DFT-r2SCAN predicts that tetragonal ZnCN2 (zinc carbodiimide) (space group #131) has a formation energy of -0.10 eV per atom.